Simulation summary

Task: estimate the r2SCAN result for As1 Ga1 S1 Se3 in P1.
Answer: formation enthalpy -0.30 eV atom⁻¹